Compound; System; Method; Remark; Magnetic moment enclosed by the atom-centred spheres of the HfF₅ at a simulation time of 158.9 fs [μ_B]; Magnetic moment enclosed by the atom-centred spheres of the HfF₅ at a simulation time of 187.05 fs [μ_B]; Magnetic moment enclosed by the atom-centred spheres of the HfF₅ at a simulation time of 214.05 fs [μ_B]
initially bare amorphous HfO₂ surface with O replaced by 2 F (5.0 per nm²); recoil ejection of HfF5 from the surface, outward normal recoil on the HfF₅ moiety as a whole, bridging ligands shared with neighbours included, surface coordination 1 Hf-F/4 F-Hf, Hf 1.87 Å down from the highest atom, 1.19 nm² surface cell, 0 K, 13.05 eV, one trajectory; r²SCAN molecular dynamics; a learned potential made the glass; 0.00; 0.00; 0.00